- niobium nitride in Fm3̄m, dilute W solute: r2SCAN (remark: it replaces Nb; with a chemical potential of -0.69 eV for the replaced atom) solution energy E_sol (elemental solute reference) 1.97 eV
- Mg₃Ta₆O₁₁ in P3̄m1: r2SCAN formation energy from the elements -2.68 eV atom⁻¹